1. MgZnO2 in R-3m, -0.8% uniaxial strain along [0001]: rigid-ion Morse (force field) ΔE vs. the undeformed cell 0.521 meV atom⁻¹, stress along the uniaxial loading direction (positive for tension) -2.244 GPa
2. orthorhombic O<sub>4</sub>PtSn in Fdd2, No. 43: WC computed E<sub>gap</sub> 1.12 eV
3. orthorhombic BaO<sub>3</sub>Sr<sub>2</sub> in Immm, No. 71: r2SCAN (remark: doubtful) conduction-band effective mass 0.52 m₀
4. RuWO4 in I41md: MACE-MPA-0 (machine-learned potential) (remark: without LO-TO splitting) highest-frequency Γ mode without LO–TO splitting 656 cm^-1
5. cubic AuPd<sub>2</sub>Sn in Fm-3m, No. 225: AM05 (remark: doubtful: it includes the strain energy of another functional's geometry) formation energy per atom -0.41 eV per atom
6. tetragonal CuGa<sub>2</sub>Pt<sub>4</sub>Y in P4/mmm, No. 123: r2SCAN atomic volume 15.7 Å³ per atom
7. monoclinic C<sub>2</sub>CaN<sub>2</sub>Se<sub>2</sub> in C2/c, No. 15: HSE06 computed E<sub>gap</sub> 4.08 eV
8. monoclinic AuBaO<sub>2</sub> in C2/m, No. 12: HSE06+BSE E<sub>b</sub>^exc of the direct-exciton ground state 1.136 eV
9. monoclinic sodium hydrogen sulfide (NaHS) in P2<sub>1</sub>/m, No. 11: AM05 wavenumber of the lowest-lying optical phonon at the Brillouin zone centre (negative if imaginary) 83.86 cm^-1
10. hexagonal AuLa<sub>2</sub>Si<sub>2</sub>Zn in P-6m2, No. 187: HSE06 atomic volume 23.1 Å³ per atom
11. rhombohedral Ba<sub>2</sub>Mn<sub>2</sub>O<sub>8</sub>Sr in R-3m, No. 166: PBEsol+U (remark: doubtful: it includes the strain energy of another functional's geometry) formation energy referenced to the R-3m phases of Ba<sub>3</sub>Mn<sub>2</sub>O<sub>8</sub> and Sr<sub>3</sub>Mn<sub>2</sub>O<sub>8</sub> 11.53 meV atom⁻¹
12. cubic Hf<sub>3</sub>OTa in Pm-3m, No. 221: r2SCAN atomic volume 17.5 Å³ per atom
13. orthorhombic ordered Cs<sub>0.5</sub>K<sub>0.5</sub>S in Imm2, No. 44: GAM conduction-band effective mass 0.65 m₀
14. tetragonal HfO<sub>10</sub>V<sub>2</sub>W in P4, No. 75: mBEEF (remark: doubtful) hole effective mass (harmonic mean over directions) 0.569 m₀
15. Co4FeNi3 in Im-3m: PBEsol (remark: without LO-TO splitting) highest-frequency Γ mode without LO–TO splitting 293 cm^-1
16. rhombohedral GePb<sub>4</sub>Se<sub>2</sub>Te<sub>3</sub> in R3m, No. 160: PET-OMat-S (machine-learned potential) (remark: without LO-TO splitting) highest-frequency Γ mode without LO–TO splitting 153 cm^-1